DFT results

Y₃IrAg₂ (space group P3̄m1, no. 164) was studied in r²SCAN, where its energy of formation equals -0.57 eV per atom.